First-principles data

Calculations on an O vacancy with added NH near the interface of amorphous Al2O3 on monolayer MoS2 (1.5 Å into the amorphous Al2O3 from interface 1) with HISS (remark: one site in one model; includes a wider rearrangement of the stack; a lower structure may be missing; not checked against measurements) yield a binding energy (positive if bound) relative to a free NH radical (Fermi level at the VBM of monolayer MoS2) of 1.21 eV, a binding energy (positive if bound) relative to a free NH radical (Fermi level at mid-gap of monolayer MoS2) of 2.99 eV and a binding energy (positive if bound) relative to a free NH radical (Fermi level at the CBM of monolayer MoS2) of 5.13 eV.
With HISS, we obtain for an O vacancy with added NH near the interface of amorphous SiO2 on monolayer MoS2 (1.8 Å into the amorphous SiO2 from interface 1) (remark: one site in one model; not checked against measurements) a binding energy of NH at the defect relative to a free NH radical (positive if bound), same charge 0 before and after of 6.87 eV, a binding energy (positive if bound) relative to a free NH radical (Fermi level at mid-gap of monolayer MoS2) of 6.87 eV and a binding energy (positive if bound) relative to a free NH radical (Fermi level at the CBM of monolayer MoS2) of 6.87 eV.
Calculations on a Se vacancy with added NH near the interface of amorphous HfO2 on monolayer WSe2 (1.6 Å from interface 1, on the WSe₂ monolayer side) with r2SCAN+rVV10 (remark: one site in one model; not checked against measurements) yield a binding energy of NH at the defect relative to a free NH radical (positive if bound), same charge 0 before and after of 6.59 eV, a binding energy of NH at the defect relative to a free NH radical (positive if bound), same charge -1 before and after of 5.99 eV, a binding energy (positive if bound) relative to a free NH radical (Fermi level at the VBM of monolayer WSe2) of 6.59 eV and a binding energy (positive if bound) relative to a free NH radical (Fermi level at mid-gap of monolayer WSe2) of 6.59 eV.
With r²SCAN, we obtain for an O vacancy with added NH near the interface of orthorhombic HfO2(100) on amorphous SiO2 (0.7 Å into the orthorhombic HfO2 from interface 1) (remark: one site in one model; a lower state of another sort isn't counted; the passivant doesn't stay bonded at the defect; includes a wider rearrangement of the stack; its depth differs with its charge; not checked against measurements) a binding energy (positive if bound) relative to a free NH radical (Fermi level at the VBM of orthorhombic HfO2) of 5.48 eV.
With HISS, we obtain for a regular C-C bond with added NH near the interface of SiO2 on the polar faces of 4H-SiC (model 4) (1.1 Å into the 4H-SiC from interface 1, the Si face, (0001), of 4H-SiC against SiO2) (remark: one site in one model; the defect moves or rebonds away from this site; a lower structure may be missing; not checked against measurements) a binding energy of NH at the defect relative to a free NH radical (positive if bound), same charge +2 before and after of 3.79 eV and a binding energy (positive if bound) relative to a free NH radical (Fermi level at the VBM of 4H-SiC) of 3.79 eV.
With HISS, we obtain for an O vacancy with added NH near the interface of orthorhombic Hf₀.₅Zr₀.₅O₂(100) on amorphous Al₂O₃ (depth in a-Al₂O₃ = 0.0 Å, relative to interface 1) (remark: one site in one model; the passivant doesn't stay bonded at the defect; not checked against measurements) a binding energy of NH at the defect relative to a free NH radical (positive if bound), same charge +1 before and after of 3.90 eV.
With r²SCAN, we obtain for an O vacancy with added NH near the interface of Al2SiO5 on GaN(0001) (Ga-face (0001) GaN/a-Al₂SiO₅ interface 1, 0.8 Å into the Al₂SiO₅) (remark: one site in one model; not checked against measurements) a binding energy of NH at the defect relative to a free NH radical (positive if bound), same charge +1 before and after of 3.92 eV, a binding energy of NH at the defect relative to a free NH radical (positive if bound), same charge 0 before and after of 5.87 eV and a binding energy (positive if bound) relative to a free NH radical, Fermi level at the CBM of GaN of 5.87 eV.